Calculated properties

chlorine-passivated α-Al$_{2}$O$_{3}$(0001), 5.1 terminal Cl + 5.1 bridging OH per nm², surface Al atom (bonded to 3 O, and to N of the adsorbate; 2.2 Å below the adsorbate-free surface's top heavy atom) beside the adsorbed product of the step O-H* + Zr(NMe2)4 → O-Zr(NMe2)3* + HNMe2, coverage 0.73 × 10¹⁴ cm⁻² / r2SCAN+rVV10 (remark: the product may have lower forms) / distance from Al to its nearest bonded O neighbour: 1.72 Å / longest Al–O bond: 1.83 Å / interatomic distance of the Al-N bond (substrate to adsorbate): 1.88 Å
a Ge vacancy near the interface of GeO2 on Ge(001), 0.9 Å into the Ge from interface 1, at a site bonded to 2 Ge + 2 O / r2SCAN (remark: one site in one model; a metastable level in HSE06; includes a wider rearrangement of the stack; the carrier is trapped on other atoms nearby; not converged with the cell's size; the same calculation in HSE06 missed its lab check) / -1/-2 trap level above the germanium valence band edge: 0.11 eV
Al$_{3}$Li [Pm-3m, cubic], $\mathrm{V_{Li}}$-$\mathrm{O_{i}}$ pair / RPBE + defect scattering theory (remark: not checked against measurements; probably only metastable against splitting into two defects) / residual resistivity increase per at.% of defects, dilute limit: 7.39 μΩ cm per at.%
aqueous oxidation of the Si-Si bond of Si(OH)3-SiH2PH2 (a cluster model of phosphorus-doped silicon) by HO2⁻, stepwise oxidative pathway, 1 M etchant, 3 added explicit waters / ωB97M-V/SMD//B3LYP-D4 (remark: this method missed its lab check) / complexation free energy at 25 °C (reactant complex minus separated reactants): -17.0 kJ/mol / G(TS1) − G(separated reactants) for Si–O formation at 25 °C: 19.5 kJ/mol / G(adduct intermediate) − G(separated reactants) at 25 °C: -0.6 kJ/mol / TS2 free energy relative to the sum of the isolated reactants (Si-O forms as Si-Si and O-O break with H transfer, T = 25 °C): 26.6 kJ/mol / Gibbs free energy of the product complex relative to the separated reactants at 25 °C: -561.3 kJ/mol
O diffusing outward at the Ir(111) surface, weakest-bound O_ads of 3 per cell (5.2 atoms nm⁻²), starting 2.15–4.3 Å below the surface and ending in the first 2.15 Å below it, both at minimum-energy sites, coadsorbates staying on the surface / rev-vdW-DF2 (remark: not checked against measurements; not the effective barrier, as the route passes a lower minimum that would trap the atom) / saddle-point energy relative to the initial site, ZPE not included: 1.85 eV
unsupported (001) nanosheet comprising 6 cationic layers of orthorhombic Pca21-ZrO$_{2}$, polar axis along c, 1×2 supercell (53 Å²) with 2 OH⁻ adsorbed on the positive surface and 2 H⁺ on the negative surface, 1 Ba substituting for Zr and 1 oxygen vacancy, dopants in the outermost cation layer of the positive polar surface / r2SCAN on r2SCAN+rVV10 geometries (remark: the same calculation in r2SCAN+rVV10 missed its lab check; includes a lasting rearrangement of the host) / E$_{seg}$ of Ba referenced to the middle of the film, negative = favorable: -2.184 eV per Ba
SeZn, $\mathrm{H_{Se}}$, charge state +1, off-center H, free-carrier scattering neglected, defect concentration 1×10²⁰ cm⁻³ / PBEsol (partly with r2SCAN force constants) + T-matrix and Boltzmann transport (remark: the same calculation in r2SCAN missed its lab check on dopants that give free carriers; the defect's scattering is probably a little low) / lattice thermal conductivity at 300 K with defect scattering from force-constant changes only: 9.10 W m⁻¹ K⁻¹
Si, $\mathrm{S_{Si}}$-$\mathrm{N_{Si}}$ pair, spin state with total moment 0 μB for defect charge +1 and 1 μB for defect charge 0 / HSE06 (remark: depends on the cell's size; such values missed their lab check) / E$_{rel}$ (q = +1, from the q = 0 geometry): 0.02 eV / dimensionless Huang–Rhys coupling constant S for the defect relaxing in charge state +1 from its charge 0 geometry: 0.69 / effective vibrational quantum ħΩ at charge +1 along the generalized coordinate Q between charge states +1 and 0: 28 meV / E$_{rel}$ (q = 0, from the q = +1 geometry): 0.02 eV / dimensionless Huang–Rhys coupling constant S for the defect relaxing in charge state 0 from its charge +1 geometry: 0.65 / effective vibrational quantum ħΩ at charge 0 along the generalized coordinate Q between charge states +1 and 0: 26 meV
C [Fd-3m], N on C's site next to interstitial H, charge +1, C3v symmetry, atom: the defect's N, with 1 H and 3 C as neighbours / r2SCAN / on-site force constant along the stiffest axis (all other atoms fixed): 52.3 eV/Å² / on-site IFC (intermediate axis, other atoms fixed): 41.4 eV/Å² / on-site IFC (softest axis, other atoms fixed): 39.8 eV/Å²
ZrO$_{2}$, o-phase, Pbca, antipolar, polar-phase (101) in-plane lattice, ε$_{∥}$ = -3%, this phase in its lowest-energy epitaxial orientation / PBEsol (remark: not checked against measurements) / energy referenced to the polar Pca21 film: -24.8 meV per formula unit
amorphous In-Ga oxide (In:Ga = 1:2), O atom (neighbours Ga at 1.86 Å (which has 5 O), Ga at 1.93 Å (5 O), In at 2.44 Å (6 O); 2.87 Å from the defect) at an O vacancy (charge +2; the missing O was bonded to 1 In and 2 Ga; nearest metals Ga at 2.1 Å, Ga at 2.4 Å, Ga at 2.8 Å, In at 3.2 Å and Ga at 3.4 Å) / HSE06 ΔSCF on r2SCAN geometries (remark: not checked against measurements; a learned potential made the glass; includes a lasting rearrangement of the glass; without the cell's charged background, about 0.2 eV higher per unit of positive charge) / O 1s XPS binding energy shift vs. the mean over O atoms in the defect-free film: -0.62 eV
zero-bias MIM junction of FE HfO$_{2}$(111) (Pca2_1) with Co(0001) on both sides, 6 cation planes thick, hcp Co strained to fit the film, abrupt single-domain model, polarization counted from cubic fluorite, at the interface that the polarization points away from / r2SCAN+rVV10 (remark: not checked against measurements; an electrode reconstructed) / vertical distance between the outermost film cations and the electrode's surface plane: 2.79 Å / buckling of the first electrode layer: 0.44 Å / Bader charge per unit area of the electrode half nearer the interface: 1.54 e/nm² / mean magnetic moment in the electrode's first plane: 1.80 μB / average net charge on the film's outermost oxygen atoms from Bader analysis: -1.28 e / maximum protrusion of film oxygen beyond the film's outermost cations: 1.27 Å